When the bromine interstitial (Br_i) in HfN5Y4 (space group I4/m) is calculated with r²SCAN (remark: with one N atom pushed out of its site, with the framework broken), the binding energy of one added Br atom is -4.88 eV.
We ran r²SCAN on interstitial Br in wolframite-type ScNbO4 (space group P2/c) (remark: with one O atom pushed out of its site, with the framework broken) and found that its binding energy of one added Br atom is -5.90 eV.
We ran r²SCAN on the bromine interstitial (Br_i) in AlNi6Ta (space group P6_3/mmc) (remark: with the framework broken) and found that its binding energy of one added Br atom is -7.15 eV.
We ran r²SCAN on the bromine interstitial (Br_i) in C4OZr8 (space group P-4m2) and found that its binding energy of one added Br atom is -0.20 eV, its volume that one added Br atom takes up is 14.7 Å³ and its change of the cell's net moment with one Br atom added is 0.00 μB.
We ran r2SCAN+rVV10 on interstitial Br in Hg2BeTe3 (space group Cmc21) (remark: may include the filling of a band, with the framework broken) and found that its binding energy of one added Br atom is -1.37 eV.
We ran r2SCAN+rVV10 on interstitial Br in Zn4Te3Se (space group P-43m) and found that its binding energy of one added Br atom is -1.87 eV, its volume that one added Br atom takes up is 32.8 Å³ and its change of the cell's net moment with one Br atom added is 1 μB.
We ran r²SCAN on the bromine interstitial (Br_i) in O11Sr4Zr4 (space group Pm) (remark: may include the filling of a band, for that concentration alone) and found that its binding energy of one added Br atom is 0.86 eV.
We ran r²SCAN on the bromine interstitial (Br_i) in triclinic distrontium divanadate and found that its binding energy of one added Br atom is -2.41 eV, its volume that one added Br atom takes up is 27.7 Å³ and its change of the cell's net moment with one Br atom added is 1 μB.